| Crystal | Symmetry | Method | Remark | net magnetization [μ_B/atom] |
|---|---|---|---|---|
| SrNi$_{3}$Ir$_{2}$Sb$_{3}$ (strontium nickel iridium antimonide) | Cmcm | r²SCAN | - | 0.0 |
| SrLaCoO4 | P-1 | r2SCAN+U | - | 0.0 |
| Rb2Cu5S6 | P-4m2 | r²SCAN | - | 0.0 |
| rhombohedral Mo$_{6}$EuS$_{8}$ | - | r²SCAN | - | 0.4 |
| CsZnP | P63/mmc | PBE | - | 0.0 |
| Rb$_{2}$KUF$_{6}$ (rubidium potassium uranium fluoride) | P2$_{1}$/c | r²SCAN | the magnetic order is undecided | 0.3 |
| La6Al2CN | Fm-3m | r²SCAN | - | 0.0 |
| SrGe$_{2}$ (strontium germanide) | P$\bar{3}$m1 | HSE06 | - | 0.0 |